DFT results

When host-atom diffusion along the Σ9 (114)[11̄0] symmetric tilt CSL boundary in Ir (fcc) is calculated with RPBE (remark: the same calculation in r2SCAN missed its lab check), the energy barrier for iridium-vacancy migration parallel to [11̄0] is 0.96 eV, the energy barrier for iridium-vacancy migration parallel to [221̄] is 1.76 eV, the Ir self-interstitial migration energy along [11̄0] is 0.50 eV and the Ir self-interstitial migration energy along [221̄] is 2.90 eV.